Simulation summary

The (110) surface of IrNiCu2 (P4mm) (3.7 Å film) was studied in DFT (PBEsol), where its surface energy per unit area equals 2.5 J/m².
The (001) surface of ScHfAg (Pnma) (12.0 Å film) was studied in DFT (PBEsol), where its surface energy per unit area equals 2.2 J/m².
The (100) surface of Fe7Ir (I4/mmm) (6.0 Å film) was studied in hybrid DFT (HSE06) (remark: doubtful: it includes the strain energy of another functional's geometry), where its surface energy per unit area equals 2.2 J/m².
Within WC, the BaYIn$_{2}$(110) surface (P4/mmm) (13.8-Å-thick slab) (remark: doubtful: it includes the strain energy of another functional's geometry) is found to have a surface energy per unit area of 0.7 J/m².
the CrMnAl$_{2}$(110) surface (P4mm) (4.1-Å-thick slab) was studied in vdW-DF2 (remark: doubtful: it includes the strain energy of another functional's geometry), where its surface energy per unit area equals 1.6 J/m².
the Zr$_{4}$RuAlC$_{2}$(11$\bar{2}$0) surface (P$\bar{6}$m2) (6.5-Å-thick slab) was studied in PET-OMat-S (machine-learned potential), where its surface energy per unit area equals 1.7 J/m².
The (100) surface of Y2Au2Pb (P42/mnm) (4.0 Å film) was studied in PET-OMat-S (machine-learned potential), where its surface energy per unit area equals 0.9 J/m².
Within N12, the NbVO$_{5}$(010) surface (P2$_{1}$/m) (5.5-Å-thick slab) (remark: doubtful: it includes the strain energy of another functional's geometry) is found to have a surface energy per unit area of 0.4 J/m².